DFT results

Gd2S3-type Sc2O3 (Pnma), (100) slab, film 8.4 angstroms in thickness
functional: r2SCAN+rVV10
surface formation energy: 1.02 J m⁻²

VNbO4 (C2/c)
functional: PBEsol+DMFT
largest lasting magnetic moment of any d shell in the paramagnetic regime: 1.928 μ_B
largest instantaneous d-electron local moment: 2.149 μ_B

monoclinic Al3Ga3ScN7 (Cm), neutral N vacancy (site 5 of 7), relative to the pure elements, supercell of 42 atoms
functional: PET-OMat-S+D3(BJ) (machine-learned potential)
ΔEf: 3.33 eV

Cd2SnPbP4 (I-4)
functional: r²SCAN
remark: doubtful: the gap is so narrow that the bands may be inverted
directionally averaged hole effective mass (harmonic mean): 0.066 m₀